Computed values

4H-silicon carbide (P6_3mc), Si-site Gd, 4H structure, k site of the Si sublattice, defect charge -1, 1e20 defects per cm³, phonon-carrier scattering excluded by r²SCAN + T-matrix and Boltzmann transport (remark: this method missed its lab check on dopants that give free carriers; the defect's scattering is probably a little low) => in-plane (⊥ c) lattice thermal conductivity at room temperature 138 W/(m·K), lattice thermal conductivity along the c axis at room temperature 120 W/(m·K)
zinc-blende Ge0.5Si0.5 (F-43m), Ge-site In, ordered cell, defect charge -1, scattering by free carriers not included by r²SCAN + T-matrix and Boltzmann transport (remark: this method missed its lab check on dopants that give free carriers; the real, disordered material conducts heat much less well) => phonon thermal conductivity at room temperature and a defect density of 1 × 10¹⁷ cm⁻³ 127 W/(m·K), lattice component of the thermal conductivity at room temperature with 1 × 10¹⁸ defects per cm³ 124 W/(m·K), κ_lat(300 K) at a defect concentration of 1×10¹⁹ cm⁻³ 105 W/(m·K), κ_latt(300 K) at a defect concentration of 1×10²⁰ cm⁻³ 60.8 W/(m·K), lattice part of the thermal conductivity at room temperature with 1 × 10²¹ defects per cm³ 25.5 W/(m·K)
w-aluminum nitride, Al-site Au, defect density 1e20 cm-3, +1 charge state, 3 unpaired spins, electron-phonon scattering not included by PBEsol (partly with r²SCAN force constants) + T-matrix and Boltzmann transport (remark: the same calculation in r2SCAN missed its lab check on dopants that give free carriers; the defect's scattering is probably a little low; leaves out scattering by the defect's spin or reorientation; from a small supercell, whose images affect the defect strongly) => in-plane (⊥ c) lattice thermal conductivity at room temperature 104 W/(m·K), lattice thermal conductivity along the c axis at room temperature 113 W/(m·K)
α-Al2O3 (R-3c), Pt on Al's site, charge +1, no free-carrier scattering, 1e20 defects/cm³, averaged over directions by HSE06 (partly with r²SCAN force constants) + T-matrix and Boltzmann transport (remark: the same calculation in r2SCAN missed its lab check on dopants that give free carriers) => κ_lat at room temperature with the defects modeled as pure mass disorder 26.4 W/(m·K)